Simulation summary

r2SCAN meta-GGA run on AgInS4Zn2 (space group I-42m, tetragonal) finished: number of electrons in occupied 4d states per Ag atom = 9.8, occupied Ag 4d band center relative to the valence band maximum = -2.71 eV, number of electrons in occupied 3d states per Zn atom = 10, occupied Zn 3d band center relative to the valence band maximum = -6.46 eV, number of electrons in occupied 5s states per In atom = 0.9, occupied In 5s band center relative to the valence band maximum = -6.86 eV
r2SCAN meta-GGA run on BClO7Tm4 (space group P21/c, monoclinic) finished: number of electrons in occupied 5d states per Tm atom = 1.2, occupied Tm 5d band center relative to the valence band maximum = -2.40 eV, number of electrons in occupied 2p states per B atom = 1.0, occupied B 2p band center relative to the valence band maximum = -4.71 eV, number of electrons in occupied 2p states per O atom = 4.9, occupied O 2p band center relative to the valence band maximum = -2.01 eV